DFT results

Q: What does hybrid DFT (HSE06) give for the nitrogen-nitrogen pair (N_O–N_O) in hexagonal La2O3 (charge +1, spin 1/2, on the O site with 6 La at a mean 2.73 Å and the O site with 4 La at a mean 2.39 Å, about Cs symmetry, nucleus: La with 6 O at 2.33 to 2.73 Å and 1 N at 2.91 Å, 2.91 Å from the atom with the most spin, mean of 2 alike) (remark: this charge is never the stable one; the isotropic part lacks core polarization)?
A: The smallest-magnitude principal value of the ¹³⁹La hyperfine tensor is -2.94 MHz, the intermediate-magnitude principal value of the ¹³⁹La hyperfine tensor is 3.60 MHz and the largest-magnitude principal value of the ¹³⁹La hyperfine tensor is -4.96 MHz.